DFT results

RS-DDH+SOC predicts that tetragonal rubidium potassium titanium chloride (RbKTiCl6) (space group No. 82) (using the RbKZrCl6 cell parameters) has a calculated minimum direct energy gap of 5.028 eV.

GLLB-SC predicts that aluminum nitride (AlN) (applied [11-20]–[1-100] shear of +1.12%) has a calculated minimum direct energy gap of 6.544 eV. As measured, unstrained AlN (2H, P63mc) has a band gap of 6.2 eV (300 K).

DD-r²SCANH gives triclinic C14H14N4O4 (space group No. 2) (+1.5% biaxial strain parallel to (001)) a calculated minimum direct energy gap of 4.914 eV.

GW (G₀W₀@r²SCAN) gives tetragonal lithium titanium fluoride (Li2TiF6) (space group No. 136) (+1.6% biaxial strain parallel to (100)) a calculated minimum direct energy gap of 8.781 eV.

HSE06 gives Ga2SiO5 (space group Pnma) (at 3 GPa) a calculated minimum direct energy gap of 5.653 eV.

HSE12s+SOC predicts that fergusonite LuNbO4 (space group No. 15) (uniaxial strain ∥ [010]: +1%) has a calculated minimum direct energy gap of 5.742 eV, a hole effective mass (harmonic mean over directions) of 1.685 m₀, a total energy per atom referenced to zero strain of 0.779 meV per atom and a uniaxial stress (+ tensile, − compressive) of 2.115 GPa.

GW (G₀W₀@PBE) gives calcite-type InBO3 (space group R-3c) (+2% uniaxial strain along [1-100]) a calculated minimum direct energy gap of 5.142 eV.

HSE06+D3 gives tetragonal mercury bromide (HgBr) (space group No. 139) (using the HgCl cell parameters) a calculated minimum direct energy gap of 3.475 eV and a hole effective mass (harmonic mean over directions) of 0.852 m₀.